| crystal | system | functional | remark | result |
|---|---|---|---|---|
| bare amorphous Al2O3 | Cl atom (bonded to Al of the surface) of reacted BCl3 (split into BCl2 (on Al and O) and Cl (on Al)), coverage 0.90 per nm² | r2SCAN ΔSCF on r2SCAN+rVV10 geometries | not checked against measurements; one small patch, and a learned potential made the glass; other products may be lower | Cl 2p3/2 BE shift (reference: Cl attached to B in BCl3 vapor) -2.58 eV; initial-state contribution to the Cl 2p3/2 core-level shift relative to Cl bonded to B in gas-phase BCl3 -1.38 eV; final-state term of ΔBE(Cl 2p3/2) vs. gas-phase BCl3 (reference Cl bonded to B) -1.20 eV |
| bare (111) surface of cubic bixbyite In2O3 | Cl atom (bonded to Hf; one of 3 alike) of intact adsorbed HfCl4, 0.56 nm⁻² coverage | PBEsol ΔSCF on r2SCAN+rVV10 geometries | not checked against measurements; partly dissociated, with a bond stretched by over 18%; at best metastable, as a reacted form is lower | Cl 2p3/2 BE shift (reference: Cl attached to Hf in HfCl4 vapor) -2.31 eV |
| bare Pd(111) | Cl atom (bonded to 3 Pd of the surface; one of 2 alike) of reacted Si2Cl6 (split into Cl3Si (on Pd), 2 × Cl (on Pd) and ClSi (on Pd)), coverage 0.95 per nm² | PBEsol ΔSCF on r2SCAN+rVV10 geometries | not checked against measurements; other products may be lower | Cl 2p3/2 binding energy shift relative to Cl bonded to Si in gas-phase Si2Cl6 (work function of the adsorbate-free surface added) -2.99 eV |
| clean Ir(111) surface | Cl atom (bonded to W, and to Ir of the surface; Cl-W 2.55 Å, Cl-surface Ir 2.40 Å; one of 2 alike) of intact adsorbed WOCl4, 0.98 nm⁻² coverage | PBEsol ΔSCF on r2SCAN+rVV10 geometries | not checked against measurements; partly dissociated, with a bond stretched by over 18%; at best metastable, as a reacted form is lower | Cl 2p3/2 binding energy shift relative to Cl bonded to W in gas-phase WOCl4 (work function of the adsorbate-free surface added) -2.06 eV |